Computed values

Task: estimate the HSE result for Cl on a lattice site in diamond (carbon) (with the pure elements as reservoirs) (remark: not checked against measurements).
Answer: formation energy with Fermi level in mid gap 15.23 eV, most stable charge with Fermi level in mid gap 0.00 e, formation energy with Fermi level at valence band top (charge +2) 11.26 eV, formation energy with Fermi level at valence band top (charge +1) 12.66 eV, formation energy with Fermi level at valence band top (charge 0) 15.23 eV and formation energy with Fermi level at valence band top (charge -1) 19.08 eV

Q: What does rev-vdW-DF2 with HSE06 band edges give for substitutional Bi on the Si site in α-trisilicon tetranitride (on the 6c site with 4 N neighbours at a mean 1.74 Å, with the pure elements as reservoirs) (remark: not converged with the cell's size; not checked against measurements)?
A: The formation energy with Fermi level in mid gap is 6.73 eV and the most stable charge with Fermi level in mid gap is -1 e.

Task: estimate the r²SCAN+rVV10 with HSE06 band edges result for interstitial F in 2H-MoTe2 (space group P63/mmc) (with the pure elements as reservoirs) (remark: a lower state may be missing; not checked against measurements).
Answer: formation energy with Fermi level in mid gap -1.87 eV and most stable charge with Fermi level in mid gap -1 e

Q: What does HSE give for substitutional Ga on the Al site in ordered Sc0.125Al0.875N (space group Cm) (an ordered alloy, on the 2a site with 4 N neighbours at a mean 1.91 Å, with the pure elements as reservoirs) (remark: not checked against measurements)?
A: The formation energy with Fermi level in mid gap is 1.88 eV, the most stable charge with Fermi level in mid gap is 0.00 e and the formation energy with Fermi level at valence band top (charge 0) is 1.88 eV.

Task: estimate the HSE result for substitutional Be on the Al site in ordered Ga0.125Al0.875N (space group Cm) (an ordered alloy, on the 4b site with 4 N neighbours at a mean 1.89 Å, with the pure elements as reservoirs) (remark: not checked against measurements).
Answer: formation energy with Fermi level in mid gap 1.83 eV, most stable charge with Fermi level in mid gap -1 e, formation energy with Fermi level at valence band top (charge 0) 3.50 eV and formation energy with Fermi level at valence band top (charge -1) 4.44 eV

Q: What does r²SCAN with HSE06 band edges give for N on O's site in rutile GeO2 (space group P42/mnm) (with the pure elements as reservoirs) (remark: not checked against measurements)?
A: The formation energy with Fermi level in mid gap is 4.36 eV and the most stable charge with Fermi level in mid gap is 0.00 e.

Q: What does HSE give for the Mo interstitial in trigonal tellurium (with the pure elements as reservoirs) (remark: an unsure finite-size correction; a lower state may be missing; a hybrid suits this metal reservoir poorly; not checked against measurements)?
A: The formation energy with Fermi level in mid gap is 1.98 eV, the most stable charge with Fermi level in mid gap is 0.00 e, the formation energy with Fermi level at valence band top (charge +2) is 1.38 eV, the formation energy with Fermi level at valence band top (charge +1) is 1.62 eV, the formation energy with Fermi level at valence band top (charge 0) is 1.98 eV and the formation energy with Fermi level at valence band top (charge -2) is 3.39 eV.

Q: What does r²SCAN+rVV10 with HSE06 band edges give for the Cr interstitial in cubic zinc telluride (with the pure elements as reservoirs) (remark: a lower state may be missing; not checked against measurements)?
A: The formation energy with Fermi level in mid gap is 1.79 eV and the most stable charge with Fermi level in mid gap is 1 e.

Task: estimate the rev-vdW-DF2 with HSE06 band edges result for the K interstitial in CuAu-ordered Ga0.5Al0.5As (space group P-4m2) (an ordered alloy, with the pure elements as reservoirs) (remark: a lower state may be missing; not checked against measurements).
Answer: formation energy with Fermi level in mid gap 2.44 eV and most stable charge with Fermi level in mid gap 1 e

Q: What does rev-vdW-DF2 with HSE06 band edges give for substitutional Fe on the Al site in w-aluminium nitride (with the pure elements as reservoirs) (remark: not checked against measurements)?
A: The formation energy with Fermi level in mid gap is 4.00 eV and the most stable charge with Fermi level in mid gap is 0.00 e.

Q: What does r²SCAN with HSE06 band edges give for substitutional Na on the Hf site in monoclinic hafnium dioxide (space group P21/c) (with the pure elements as reservoirs) (remark: not checked against measurements)?
A: The formation energy with Fermi level in mid gap is 7.47 eV and the most stable charge with Fermi level in mid gap is -3 e.

Task: estimate the r²SCAN+rVV10 with HSE06 band edges result for substitutional P on the Sb site in orthorhombic antimony(III) selenide (space group Pnma) (on the 4c site with 6 Se neighbours at a mean 2.95 Å, with the pure elements as reservoirs) (remark: not checked against measurements).
Answer: formation energy with Fermi level in mid gap 0.82 eV and most stable charge with Fermi level in mid gap 0.00 e

Task: estimate the r²SCAN with HSE06 band edges result for the Al interstitial in 4H-carborundum (with the pure elements as reservoirs) (remark: a lower state may be missing; an unsure finite-size correction; not checked against measurements).
Answer: formation energy with Fermi level in mid gap 5.91 eV and most stable charge with Fermi level in mid gap 3 e

Task: estimate the r²SCAN with HSE06 band edges result for Ti on Si's site in diamond cubic Si (space group Fd-3m) (with the pure elements as reservoirs) (remark: not checked against measurements).
Answer: formation energy with Fermi level in mid gap 2.11 eV and most stable charge with Fermi level in mid gap 0.00 e

Q: What does r²SCAN with HSE06 band edges give for Na on a lattice site in germanium-I (with the pure elements as reservoirs) (remark: an unsure finite-size correction; not checked against measurements)?
A: The formation energy with Fermi level in mid gap is 2.70 eV and the most stable charge with Fermi level in mid gap is -1 e.

Task: estimate the rev-vdW-DF2 with HSE06 band edges result for Fe on Si's site in Si2ON2 (space group Cmc21) (with the pure elements as reservoirs) (remark: not checked against measurements).
Answer: formation energy with Fermi level in mid gap 4.21 eV and most stable charge with Fermi level in mid gap -1 e